Simulation summary

Compound; Space group; System; Method; Remark; Result
ScInPo2; P-3m1; -; WC; without LO-TO splitting; top optical phonon 226 cm⁻¹
ilmenite CdSnO3; R-3, #148; ε = +2% along [11-20], all other strain components zero; LDA; -; "energy relative to the unstrained cell 4.376 meV/atom; uniaxial stress, positive in tension 5.413 GPa"
TiCr5Al2; P-4m2, #115; -; OFR2; -; energy of formation -0.03 eV per atom
Ga4Al3P2As5; Imm2; -; HSE06; -; calculated smallest direct gap 2.091 eV
ScHfGa4; F-43m, #216; -; HSE06; -; density of states within about 0.2 eV of the Fermi level 0.279 states/eV per atom
Mn5Hg; Cmmm; -; PBEsol; -; net moment 0.54 μB per atom
Ca4Ti3O10; I4/mmm; -; N12; -; hole mass (harmonic mean over directions) 1.346 m_e
Zr2N2Te; Immm, #71; (001) biaxial strain, ε = +2%; HSE06; -; "onset of strong absorption (10 per μm) 3.120 eV; reflectance at 589 nm 25.92 %; refractive index at 589 nm 3.072; extinction coefficient at 589 nm 0.067; refractive index at 193 nm 1.919; extinction coefficient at 193 nm 1.635"
Mn2Fe3Co2; Cm; -; HLE17; -; "density of states within about 0.2 eV of the Fermi level 0.593 states/eV per atom; spin polarisation near the Fermi level -65.57 %; largest spin moment on one atom 3.559 μB"
WTa3S7Te; Pm; -; rev-vdW-DF2; -; density of states within about 0.4 eV of the Fermi level 0.586 states/eV per atom
Fe2S3; P21/m, #11; -; PET-OMat-S (machine-learned potential); -; "shear modulus (Hill average) 46.80 GPa; Young's modulus (Hill average) 114.5 GPa; energy relative to the C2/m structure -119.7 meV/atom; Poisson's ratio (Hill average) 0.223; longitudinal speed of sound in a polycrystal 5.246 km/s; transverse speed of sound in a polycrystal 3.132 km/s"
Mg2Cd2S3Se; Pmm2, #25; -; r²SCAN; -; mean electron mass 0.21 electron masses
Ta2PtAl3; R-3m, #166; -; MACE-MPA-0 (machine-learned potential); -; "elastic constant C44 96.37 GPa; Poisson's ratio (Hill average) 0.293; longitudinal speed of sound in a polycrystal 5.477 km/s; transverse speed of sound in a polycrystal 2.961 km/s; elastic Debye temperature 394.9 K"
La2Mn2CSi2; C2/m, #12; -; BEEF-vdW; doubtful: it includes the strain energy of another functional's geometry; energy of formation -0.53 eV per atom
Pd6CuAuIn2; P-1, #2; -; HSE06; -; density of states within about 0.4 eV of the Fermi level 0.273 states/eV per atom
Ti2FeCo9; P4/mmm, #123; -; PBEsol+DMFT; -; calculated band gap 0.00 eV